DFT results

crystal; system; functional; remark; molar reaction enthalpy at 298 K [kJ mol⁻¹]
gas-phase reaction cyclo[C(CH3)CH2CH2CH2CH] → MeCpH + H2; MeCpH: 1-methylcyclopentadiene; RPBE//PBE0-D3(BJ); not checked against measurements; 81.7
the gas-phase reaction Ru(tmm)(CO)3 → Ru(tmm)(CO)2 + CO; tmm: trimethylenemethane; r²SCAN+rVV10//PBE0-D3(BJ); the same calculation in ωB97M-V missed its lab check; 204.8